Task: estimate the r²SCAN result for the F(N)-S(N) associate in α-GaN (charge state +1).
Answer: Bader charge of Ga (one atom 4.4 Å from the defect's centre) 1.62 e